First-principles data

## orthorhombic DyIrGe in Pnma, orthorhombic
r2SCAN results
mass per unit volume: 12.76 g/cc
energy above the convex hull of competing phases: -34 meV/atom
DOS at E_F: 0.32 per eV per atom

## orthorhombic Sr4PdZn3 in Pmm2, orthorhombic, neutral point defect V(Zn), Zn-rich limit
r2SCAN results
ΔE_f: 0.69 eV

## tetragonal MgHgZn2S4 in I-42m, tetragonal
r2SCAN results
remark: no self-trapped carrier was found
self-trapping energy E_ST of a hole: 0.00 eV

## monoclinic Mn2RhTi2S8 in C2/m, monoclinic
r2SCAN results
site magnetic moment (max.): 3.74 μ_B
saturation magnetization: 0.00 T
min(E_non-FM) − E_FM: -86.2 meV per magnetic atom

## HfGeSe3 in Pnma
HSE06 results
calculated smallest valence-to-conduction band separation at the same k-point: 1.33 eV
calculated energy gap including spin-orbit interaction: 1.27 eV

## cubic GaAl3Sb4 in P-43m, cubic
r2SCAN results
total magnetic moment per atom: 0.00 μ_B/atom

## tetragonal Ti2Ga5 in P4/mbm, tetragonal, (201) facet
r2SCAN results
WF: 4.11 eV

## orthorhombic CaLa3Te4 in Cmmm, orthorhombic
LDA results
bulk modulus B_0: 60 GPa

## orthorhombic Mg3Pt5 in Cmmm, orthorhombic, (221) facet
r2SCAN results
WF: 4.60 eV

## Cu2ZnSnTe3Se in Cm
HSE06 results
calculated smallest valence-to-conduction band separation at the same k-point: 0.57 eV
mass per unit volume: 5.83 g/cc
energy above the convex hull of competing phases: 22 meV/atom

## hexagonal CdMoN2 in P63mc, hexagonal
r2SCAN+rVV10 results
V/N: 11.8 Å3/atom

## trigonal Al35SiAs36 in P-3m1, trigonal
PBEsol results
E_f: -0.25 eV atom⁻¹